Computed values

ZnAu₂PdSc₄ (R3̄m) was studied in DFT-r2SCAN (remark: metallic, and in good metals electrons carry most of the heat), where its B/G equals 2.57, its longitudinal sound velocity equals 4.46 km/s, its shear sound velocity equals 2.26 km/s, its average sound speed v_avg equals 2.53 km/s, its Θ_D equals 283 K and its minimum lattice thermal conductivity κ_min equals 0.71 W m⁻¹ K⁻¹.

Y2Zn2In3 (Cmcm) was studied in DFT-r2SCAN, where its interband imaginary permittivity ε″ at 0.5 eV equals 32, its interband imaginary permittivity ε″ at 0.75 eV equals 32, its interband imaginary permittivity ε″ at 1 eV equals 38, its interband imaginary permittivity ε″ at 1.25 eV equals 33, its interband imaginary permittivity ε″ at 1.5 eV equals 26 and its interband imaginary permittivity ε″ at 2 eV equals 28.

Co₃Sb₄O₆F₆ (R3) was studied in DFT-r2SCAN, where its mean Co spin moment together with the spin it induces in its surroundings equals 2.95 μB.

Within DFT-r2SCAN, the 121Sb Mössbauer spectrum of CeZnSbN (P4/nmm) is found to have a Sb Mössbauer isomer shift with respect to InSb of 0.24 mm/s, a quadrupole coupling eQV_zz at the Sb site of -1.76 mm/s, a V_zz at the Sb nucleus of 4.02 ×10²¹ V/m² and an EFG asymmetry parameter η at the Sb site of 0.00.

FePd5Al2 (Pbam) was studied in DFT-r2SCAN, where its d_NN(Fe–Pd) equals 2.55 Å and its d_NN(Pd–Al) equals 2.60 Å.

Within DFT-r2SCAN, CuIrRhTi (Pmmm) (remark: metallic, and in good metals electrons carry most of the heat) is found to have an electron thermal conductivity k_e at room temperature (WF law) of 24 W m⁻¹ K⁻¹, a B/G of 2.33, a longitudinal sound velocity of 5.50 km/s, a shear sound velocity of 2.87 km/s, an average sound speed v_avg of 3.22 km/s, a Θ_D of 401 K and a minimum lattice thermal conductivity κ_min of 1.1 W m⁻¹ K⁻¹.

In₄NiY (Cmcm) was studied in DFT-r2SCAN, where its formation energy per atom equals -0.41 eV atom⁻¹.

Pt₄Sr₂GeAs₃ (P4̄m2) was studied in DFT-r2SCAN, where its interband imaginary permittivity ε″ at 3 eV equals 7.6 and its interband imaginary permittivity ε″ at 5 eV equals 6.9.

Cs2SeS2 (Cmc21) was studied in r2SCAN+rVV10, where its electron density-of-states effective mass equals 0.92 m_e, its electron effective density of states (Nc) at room temperature equals 2.2e+19 cm⁻³, its energy separation to the next conduction band equals 0.96 eV, its hole mass equals 4.8 m_e, its effective hole mass for density of states calculations equals 5.8 m_e and its effective density of states for holes at room temperature equals 3.5e+20 cm⁻³.

Within r2SCAN+rVV10, BaSiTe₃ (P1̄) is found to have a d_NN(Si–Te) of 2.46 Å and a d_NN(Ba–Te) of 3.53 Å.

Cr3GaC (Cmcm) was studied in DFT-r2SCAN, where its largest on-site spin moment (sphere-integrated) equals 2.16 μB and its ΔE (lowest non-altermagnetic order minus lowest altermagnetic order) equals -131 meV per magnetic atom.

Within DFT-HSE06, Cu₂SrF₁₁ (I4/mcm) is found to have a maximum magnitude of the atomic-sphere moment μ(F) of 0.50 μB and a maximum magnitude of the atomic-sphere moment μ(Cu) of 0.27 μB.